First-principles data

r²SCAN run on AlBa3O4F (space group Pnma, #62) finished: average net Bader charge per Ba atom = 1.57 e, average net Bader charge per Al atom = 2.52 e, average net Bader charge per O atom = -1.59 e, average net Bader charge per F atom = -0.87 e